Compound; Case; Method; Remark; Result
one Sn-for-Si substitution 4.2 Å deep in TaSi2(10-12) with Si termination; -; RPBE on rescaled rev-vdW-DF2 geometries; the same calculation in rev-vdW-DF2 missed its lab check on pure metals; energy change on replacing one silicon atom with tin (source: solid α-tin, sink: solid silicon) 1.81 eV
HfO2:Ti (Pca2₁, Ti on 6.25% of cation sites); (001) film at -3% biaxial strain, one quasi-random Hf30Ti2O64 cell, lowest unconstrained path found for polarization reversal in 32 formula units; HSE06 on r²SCAN+rVV10 geometries; -; calculated Eg (at the transition state) 4.75 eV
aqueous cleavage of the Sb-O bond of Sb(OH)2-OSb(OH)2 (a cluster model of the native oxide of a III-V compound of Sb) by H3PO4; 3 further explicit waters, etchant at 1 mol/L, associative path; ωB97M-V/SMD//B3LYP-D4; this method missed its lab check; "Gibbs free energy barrier at 25 °C (largest rise from the reactants or any preceding minimum) 24.6 kJ mol⁻¹; base-10 logarithm of the per-bond Eyring rate in s⁻¹ at 25 °C and an etchant concentration of 1 mol L⁻¹ 8.5; log k2 (Eyring, per bond, k2 in M⁻¹ s⁻¹, 25 °C, infinite dilution) 8.5"
Ta(NMe2)5 adsorbed on α-cristobalite SiO2(101) with 2.4 OSiMe3 and 2.4 OH per nm²; coverage 0.61 per nm², intact; r²SCAN+rVV10; one of several forms of this termination; "net Bader charge of the adsorbate 0.00 e; E_vac(after adsorption) − E_vac(before adsorption) 0.20 eV"
MnCl2(10-14); reaction Mn* + PMe3(g) → Mn(PMe3)* at a top Mn atom (originally bonded to 5 Cl), 1.58 nm² cell; RPBE//r²SCAN+rVV10; not checked against measurements; ΔE of ligand uptake -0.51 eV
amorphous HfO2 with 6.7 OH/nm²; "reaction O-H* + Hf(NMe2)4 → O-Hf(NMe2)3* + HNMe2 (Hf(NMe2)4 = tetrakis(dimethylamido)hafnium) at a full inhibitor layer of methoxytrimethylsilane (bound by SiMe3(OMe) + H* → SiC3H9* + CH4O; 2.5 per nm²), less one molecule per cell,, 1.19 nm² cell"; rev-vdW-DF2//r²SCAN+rVV10; "not checked against measurements; one patch of a glass that a learned potential made"; "energy change of reaction from isolated reactants to adsorbed products -1.15 eV; reaction energy from the separated reactants to the separated products -1.15 eV"
vacancy-compensated Y-doped Pca2₁ Hf0.5Zr0.5O2, Y on 6.25% of cation sites and vacancies on 1.56% of O sites; (111) film at +3% biaxial strain, one quasi-random Hf15Zr15Y2O63 cell; DFT (LDA); not checked against measurements; "unit-cell parameter a 5.260 Å; cell parameter b 5.078 Å; c-axis lattice constant 5.089 Å"
low-density amorphous InGaZnO4 (5.53 g/cm³); "O atom (bonded to 1 In, 1 Ga and 2 Zn; 2.88 Å from the defect) at an O vacancy holding one H (charge -1; as H on metal; the missing O was bonded to 2 In and 1 Ga; nearest metals In at 1.4 Å, In at 2.1 Å, Ga at 2.7 Å, Ga at 3.2 Å and Zn at 3.2 Å)"; LAK on r²SCAN geometries; "such values missed their lab check; a learned potential made the glass; it may ionize in a larger cell; metals trap two of the electrons, and in HSE06 such forms are almost never as stable as charge +1"; C_Q(¹⁷O) -2.00 MHz